Pd$_{2}$TeSe [P$\bar{6}$m2], under 2 GPa pressure by DFT (PBEsol) → density of states within about 0.4 eV of the Fermi level 0.719 states/eV per atom
Ba$_{3}$Sr$_{3}$Mn$_{2}$N$_{6}$ (barium strontium manganese nitride) [P$\bar{6}$], (0001) biaxial strain, ε = +4.5% by DFT (PBEsol) → density of states within about 0.4 eV of the Fermi level 0.448 states/eV per atom, spin polarisation near the Fermi level 55.87 %, largest spin moment on one atom 1.080 μB, energy relative to the unstrained cell 9.064 meV/atom, mean in-plane stress, positive in tension 1.336 GPa
Au$_{4}$InAgSn$_{6}$ intermetallic [P3m1] by DFT (PBEsol) → density of states within about 0.4 eV of the Fermi level 0.426 states/eV per atom
Ta$_{2}$SSe$_{3}$ [R3m], +3% (0001) biaxial strain, out-of-plane dimension fixed by PBE+D3(BJ) (remark: doubtful) → density of states within about 0.4 eV of the Fermi level 0.609 states/eV per atom
Ag9Au5 [P3m1] by DFT (PBEsol) → density of states within about 0.4 eV of the Fermi level 0.276 states/eV per atom
TaNb$_{2}$N$_{3}$ (tantalum niobium nitride) [Cmcm], 33% unlike-species pairs, Cmcm ordering by DFT-LDA → density of states within about 0.4 eV of the Fermi level 0.199 states/eV per atom
Lu$_{2}$Ni$_{12}$P$_{7}$ (lutetium nickel phosphide) [P$\bar{6}$], +4.5% (0001) biaxial strain, out-of-plane dimension fixed by DFT (r2SCAN) → density of states within about 0.4 eV of the Fermi level 0.569 states/eV per atom
NiMn intermetallic [P4/mmm] by DFT (PBE) (remark: doubtful) → density of states within about 0.4 eV of the Fermi level 0.941 states/eV per atom
VMo$_{2}$N$_{3}$ (vanadium molybdenum nitride) [P$\bar{6}$m2], (11$\bar{2}$0) biaxial strain, ε = +0.8% by DFT (PBEsol) → density of states within about 0.4 eV of the Fermi level 0.495 states/eV per atom, energy relative to the unstrained cell 2.700 meV/atom, mean in-plane stress, positive in tension 6.065 GPa
TaVO$_{4}$ (tantalum vanadium oxide) [Cmmm] by DFT (PBEsol) (remark: not the ground state; doubtful) → density of states within about 0.4 eV of the Fermi level 0.633 states/eV per atom
Li$_{2}$FeNi$_{3}$O$_{8}$ (lithium iron nickel oxide) [R$\bar{3}$m], (0001) biaxial strain, ε = +2.25% by optB88-vdW → density of states within about 0.4 eV of the Fermi level 0.447 states/eV per atom, largest spin moment on one atom 1.306 μB
TaWMo$_{2}$S$_{8}$ (tantalum tungsten molybdenum sulfide) [P3m1], same cell size and shape as TaWMo$_{2}$Se$_{8}$ by DFT-LDA (remark: doubtful) → density of states within about 0.4 eV of the Fermi level 0.190 states/eV per atom
RuCoNi2Si8 [P4mm], +1% biaxial strain in the (001) plane by DFT-LDA → density of states within about 0.4 eV of the Fermi level 0.306 states/eV per atom
HfVSn2S8 [C2/m] by DFT (PBEsol) → density of states within about 0.4 eV of the Fermi level 0.374 states/eV per atom, spin polarisation near the Fermi level 51.11 %, largest spin moment on one atom 0.773 μB
ZrHf3Si4 [Cmc21], Cmc21 order with 40% unlike pairs by DFT (r2SCAN) → density of states within about 0.4 eV of the Fermi level 0.254 states/eV per atom
Mg$_{7}$V intermetallic [I4/mmm] by DFT (PBE) → density of states within about 0.4 eV of the Fermi level 0.528 states/eV per atom, largest spin moment on one atom 2.496 μB
Co$_{3}$Ni$_{2}$Si$_{10}$ (cobalt nickel silicide) [I4/mmm] by DFT (r2SCAN) → density of states within about 0.4 eV of the Fermi level 0.199 states/eV per atom
Mn$_{3}$SeO$_{6}$ [R$\bar{3}$], same cell size and shape as Mn$_{3}$TeO$_{6}$ by DFT (PBE) → density of states within about 0.4 eV of the Fermi level 0.281 states/eV per atom, spin polarisation near the Fermi level 95.40 %, largest spin moment on one atom 4.056 μB
Pb$_{3}$Ge$_{13}$ (lead germanide) [P3m1] by DFT (PBEsol) → density of states within about 0.4 eV of the Fermi level 0.184 states/eV per atom
cubic PdSe$_{2}$ by rVV10 → density of states within about 0.4 eV of the Fermi level 0.584 states/eV per atom
PtNi$_{3}$TiSi (platinum nickel titanium silicide) [P3m1] by DFT (PBE) → density of states within about 0.4 eV of the Fermi level 0.714 states/eV per atom
Mo₃ReS₈ [Imm2] by DFT-LDA → density of states within about 0.4 eV of the Fermi level 0.241 states/eV per atom
RbAg4In6 [P-6m2], at 8 GPa by DFT (PBEsol) → density of states within about 0.4 eV of the Fermi level 0.295 states/eV per atom
HfNbIr$_{2}$O$_{8}$ (hafnium niobium iridium oxide) [C2/m], +2% uniaxial strain parallel to [001] by DFT-LDA → density of states within about 0.4 eV of the Fermi level 0.319 states/eV per atom